Simulation summary

formula & space group & theory & remark & result \\
\hline
Ba1 Mn2 Nd2 O7 & #139 & HSE06 & 4f levels left out & calculated Eg (one spin channel) 4.56 eV \\
Ca2 Mg1 Rh5 Si2 & #127 & r²SCAN & - & ε2^inter(0.5 eV) 54; ε2^inter(0.75 eV) 49; ε2^inter(1 eV) 30; ε2^inter(1.25 eV) 20; ε2^inter(1.5 eV) 20; ε2^inter(2 eV) 16 \\
Au1 Sn2 Zr1 & #129 & r²SCAN & - & perceptual lightness L* 82; a* -1; b* 3; chroma (C*ab) 3 \\
O24 P6 Ti1 V3 & #146 & r2SCAN+U & - & 2p-projected electron count per O site in the occupied bands 4.9; occupied O 2p band centre relative to the VBM -3.98 eV \\